Simulation summary

compound & symmetry & method & remark & result \\
\hline
monoclinic Ti$_{3}$NbMn & No. 12 & DFT (r2SCAN) & - & mean Bader basin volume (Ti) 14.2 Å³; mean Bader basin volume (Nb) 21.7 Å³; mean Bader basin volume (Mn) 17.3 Å³ \\
monoclinic Zr$_{4}$Se$_{5}$S & No. 12 & DFT (r2SCAN) & - & interband ε2 (3 eV) 6.8; interband ε2 (5 eV) 8.1 \\
C12H36Cl2MoP4 & I-42m & r²SCAN+rVV10 & - & volume 10 Å³/atom \\
Cu6AlSi & Pmm2 & DFT (r2SCAN) & metallic, and in good metals electrons carry most of the heat & electronic thermal conductivity by Wiedemann Franz at 300 K (PBEsol) 120 W/(m K); bulk over shear modulus 2.46; longitudinal sound speed 5.63 km/s; transverse sound speed 2.89 km/s; mean sound speed 3.24 km/s; Debye temperature 424 K; minimum lattice thermal conductivity 1.2 W/(m K) \\
monoclinic Cs$_{6}$ZnFeO$_{5}$ & No. 8 & r²SCAN+U+rVV10 & - & net magnetic moment 0.0 μB/atom \\
orthorhombic Nb$_{2}$Ni$_{2}$GeSi & No. 26 & DFT (r2SCAN) & - & field gradient Vzz (Ge) 5.15 ×10²¹ V/m²; field gradient's asymmetry (Ge) 0.03; quadrupole coupling size (Ge) 24.4 MHz; highest NQR line (Ge) 4.07 MHz; field gradient Vzz (Si) 1.56 ×10²¹ V/m²; field gradient's asymmetry (Si) 0.08 \\
CaAu2 & P63/mmc & DFT (r2SCAN) & - & bulk modulus 68 GPa \\
trigonal HfZr$_{3}$In$_{2}$C$_{2}$ & No. 156 & DFT (r2SCAN) & - & colour CIELAB (L*) 76; colour CIELAB (a*) -3; colour CIELAB (b*) 3; colour CIELAB (C*) 4 \\
cubic Co$_{2}$PdTe$_{4}$ & No. 227 & DFT (r2SCAN) & - & states at the Fermi level per eV per atom of its element (Co 3d) 0.38; states at the Fermi level per eV per atom of its element (Pd 4d) 0.26; states at the Fermi level per eV per atom of its element (Te 5s) 0.009; states at the Fermi level per eV per atom of its element (Te 5p) 0.29 \\
orthorhombic Cs$_{2}$V$_{2}$O$_{6}$·H$_{2}$O & No. 57 & DFT (r2SCAN) & - & nearest neighbours (O–H) 0.98 Å; nearest neighbours (V–O) 1.63 Å; nearest neighbours (Cs–O) 3.05 Å \\
monoclinic LiBiAs$_{2}$O$_{7}$ & No. 5 & DFT (r2SCAN) & - & field gradient Vzz (Li) -0.107 ×10²¹ V/m²; field gradient's asymmetry (Li) 0.09; quadrupole coupling size (Li) 0.103 MHz; highest NQR line (Li) 0.052 MHz; field gradient Vzz (Bi) 13.9 ×10²¹ V/m²; field gradient's asymmetry (Bi) 0.26 \\
tetragonal TiV$_{2}$Re$_{3}$ & No. 123 & DFT (r2SCAN) & - & nearest neighbours (V–Re) 2.61 Å; nearest neighbours (Ti–Re) 2.68 Å \\
rhombohedral NpCo$_{2}$ & No. 160 & DFT (r2SCAN) & - & formation energy -0.1 eV/atom \\
tetragonal Sr$_{2}$LaAu$_{2}$ & No. 127 & DFT (r2SCAN) & - & electrons per atom (filled shells, La 5d) 2.6; band centre from the Fermi level (filled shells, La 5d) -1.52 eV; electrons per atom (filled shells, La 4f) 0.1; band centre from the Fermi level (filled shells, La 4f) -2.22 eV; electrons per atom (filled shells, Au 5d) 9.7; band centre from the Fermi level (filled shells, Au 5d) -4.78 eV \\
Ta4C2PS & P-6m2 & DFT (r2SCAN) & - & interband ε2 (3 eV) 11; interband ε2 (5 eV) 10 \\
rhombohedral Co$_{6}$Ni$_{8}$Pt & No. 148 & DFT (r2SCAN) & - & magnetisation 1.24 T; spin polarisation at Fermi level -71 % \\